Simulation summary

At the DFT (PBEsol) level, TiNi4As2 in P42/mnm (+1.5% uniaxial strain along [110]) shows a unit-cell edge length a of 6.911 Å, a lattice parameter c of 3.686 Å, a calculated density of 8.159 g/cm3, a mean nearest-neighbour distance of 2.368 Å, a d_min(Ni–first shell) of 2.293 Å and a maximum distance from Ni to its first-shell neighbors of 2.559 Å. At the DFT (PBE) level, scandium (Sc) in Im-3m shows a unit-cell edge length a of 3.674 Å, a calculated density of 3.010 g/cm3 and a mean nearest-neighbour distance of 3.182 Å. As measured, it has a = 3.752 Å (β, bcc, 1623 K). As measured, Sc (α, P63/mmc) has a density of 3 g/cm³ (300 K). According to r2SCAN meta-GGA, Hf3TaSi8 in C222 has a unit-cell edge length a of 8.510 Å, a b of 8.788 Å, a lattice parameter c of 4.983 Å, a calculated density of 8.387 g/cm3 and a mean nearest-neighbour distance of 2.591 Å. According to DFT-LDA, GeHf3N8Sn4 in Pm (+0.5% biaxial strain in the (100) plane) has a unit-cell edge length a of 5.316 Å, a b of 5.868 Å, a lattice parameter c of 7.983 Å, a calculated density of 7.968 g/cm3, a mean nearest-neighbour distance of 2.016 Å and a d_min(Sn–first shell) of 2.172 Å. According to DFT (PBEsol), tetragonal LaC2 in I4/mmm has a unit-cell edge length a of 3.889 Å, a lattice parameter c of 6.529 Å, a calculated density of 5.480 g/cm3, a mean nearest-neighbour distance of 1.736 Å, a d_min(C–first shell) of 1.296 Å and a maximum distance from C to its first-shell neighbors of 1.296 Å. Experimentally, LaC2 (I4/mmm) has a = 3.94, c = 6.572 Å (body-centred tetragonal) and a density of 5.29 g/cm³ (tetragonal, 298 K). According to DFT-LDA, Cd3Hg2S2Te3 in Cm (-3% biaxial strain in the (001) plane) has a unit-cell edge length a of 22.01 Å, a b of 4.226 Å, a lattice parameter c of 6.374 Å, a calculated density of 6.894 g/cm3, a mean nearest-neighbour distance of 2.595 Å and a d_min(Hg–first shell) of 2.531 Å. According to DFT (PBE), cubic monostrontium ruthenate in Pm-3m has a unit-cell edge length a of 3.963 Å, a calculated density of 6.315 g/cm3, a mean nearest-neighbour distance of 2.146 Å, a d_min(Sr–first shell) of 2.802 Å and a maximum distance from Sr to its first-shell neighbors of 2.802 Å. Measurements on SrRuO3 (orthorhombic perovskite, Pnma) find a density of 6518 kg/m³. At the DFT (PBE) level, CdHgPbS5Sn2 in I4mm shows a unit-cell edge length a of 4.072 Å, a lattice parameter c of 29.12 Å, a calculated density of 6.314 g/cm3 and a mean nearest-neighbour distance of 2.729 Å. At the PBE+U level, AgF4Ni in P21/c shows a unit-cell edge length a of 5.757 Å, a b of 4.922 Å, a lattice parameter c of 5.822 Å and a β angle of the conventional unit cell of 107.0 deg. According to DFT (PBE), In8S6SeTe in Cm (-0.5% biaxial strain in the (010) plane) has a unit-cell edge length a of 10.00 Å, a b of 8.177 Å, a lattice parameter c of 11.81 Å, a calculated density of 4.958 g/cm3, a mean nearest-neighbour distance of 2.577 Å and a d_min(Se–first shell) of 2.666 Å. At the DFT-LDA level, Na2H2OSe in Pm (at 8 GPa) shows a unit-cell edge length a of 3.409 Å, a b of 3.649 Å, a lattice parameter c of 5.751 Å, a calculated density of 3.368 g/cm3, a mean nearest-neighbour distance of 1.566 Å and a d_min(H–first shell) of 0.978 Å. At the DFT (PBEsol) level, GeSi3C4 in P3m1 (-0.75% uniaxial strain along [0001]) shows a unit-cell edge length a of 3.117 Å, a lattice parameter c of 10.12 Å, a calculated density of 3.996 g/cm3, a mean nearest-neighbour distance of 1.887 Å, a d_min(C–first shell) of 1.866 Å and a maximum distance from C to its first-shell neighbors of 1.979 Å. At the DFT (PBE) level, Al2NiRu in P4/mmm (+1.5% biaxial strain in the (001) plane) shows a unit-cell edge length a of 3.047 Å, a lattice parameter c of 5.667 Å, a calculated density of 6.747 g/cm3, a mean nearest-neighbour distance of 2.576 Å, a d_min(Al–first shell) of 2.574 Å and a maximum distance from Al to its first-shell neighbors of 3.047 Å. At the rev-vdW-DF2 level, MoSeTe3V in P3m1 shows a unit-cell edge length a of 3.490 Å, a lattice parameter c of 13.61 Å, a calculated density of 7.039 g/cm3 and a mean nearest-neighbour distance of 2.654 Å. At the DFT (PBEsol) level, Ga6N5P in P3m1 (+3% biaxial strain in the (0001) plane) shows a unit-cell edge length a of 3.371 Å, a lattice parameter c of 16.05 Å, a calculated density of 5.457 g/cm3, a mean nearest-neighbour distance of 1.986 Å, a d_min(Ga–first shell) of 1.948 Å and a maximum distance from Ga to its first-shell neighbors of 2.028 Å. According to DFT (PBEsol), RuNi3Si8 in C2/m (at 4.5 GPa) has a unit-cell edge length a of 12.73 Å, a b of 3.791 Å, a lattice parameter c of 6.633 Å, a calculated density of 5.282 g/cm3, a mean nearest-neighbour distance of 2.322 Å and an average distance from the Ni site to its 8 nearest neighbors of 2.323 Å. At the DFT (PBEsol) level, BaBrNSr in R3m shows a unit-cell edge length a of 3.988 Å, a lattice parameter c of 22.81 Å, a calculated density of 5.055 g/cm3, a mean nearest-neighbour distance of 2.813 Å, a d_min(Br–first shell) of 3.191 Å and a maximum distance from Br to its first-shell neighbors of 3.461 Å. At the DFT (PBE) level, In3GaTe2Se2 in F222 (+1.5% biaxial strain in the (010) plane) shows a unit-cell edge length a of 7.160 Å, a b of 11.58 Å, a lattice parameter c of 11.98 Å, a calculated density of 5.532 g/cm3, a mean nearest-neighbour distance of 2.919 Å and a d_min(In–first shell) of 2.657 Å. At the rev-vdW-DF2 level, C4GePb2Si3 in P3m1 shows a unit-cell edge length a of 3.197 Å, a lattice parameter c of 17.10 Å, a calculated density of 6.798 g/cm3, a mean nearest-neighbour distance of 2.077 Å, a d_min(Si–first shell) of 1.854 Å and a maximum distance from Si to its first-shell neighbors of 1.943 Å. According to PBE+U, Ga8Gd3IrRu2 in Immm has a unit-cell edge length a of 4.236 Å, a b of 9.793 Å and a lattice parameter c of 12.61 Å. At the DFT (PBE) level, CdPbTe2 in R-3m (+0.5% biaxial strain in the (0001) plane) shows a unit-cell edge length a of 4.503 Å, a lattice parameter c of 21.76 Å, a calculated density of 7.496 g/cm3, a mean nearest-neighbour distance of 3.127 Å, a d_min(Pb–first shell) of 3.263 Å and a maximum distance from Pb to its first-shell neighbors of 3.263 Å. According to DFT (PBEsol), NiRu5Ta2Ti2 in P4mm has a unit-cell edge length a of 3.105 Å, a lattice parameter c of 14.81 Å, a calculated density of 11.88 g/cm3, a mean nearest-neighbour distance of 2.616 Å, a d_min(Ni–first shell) of 2.539 Å and a maximum distance from Ni to its first-shell neighbors of 3.105 Å. According to DFT (PBEsol), HfTa2Nb2N5 in I4mm (+0.8% biaxial strain in the (001) plane) has a unit-cell edge length a of 3.122 Å, a lattice parameter c of 22.23 Å, a calculated density of 12.21 g/cm3, a mean nearest-neighbour distance of 2.185 Å, a d_min(Nb–first shell) of 2.193 Å and a maximum distance from Nb to its first-shell neighbors of 2.355 Å. According to DFT (PBE), Ag2Al3Ni in P4/mmm (-1.5% biaxial strain in the (001) plane) has a unit-cell edge length a of 2.909 Å, a lattice parameter c of 10.69 Å, a calculated density of 6.522 g/cm3, a mean nearest-neighbour distance of 2.667 Å, a d_min(Al–first shell) of 2.499 Å and a maximum distance from Al to its first-shell neighbors of 2.909 Å.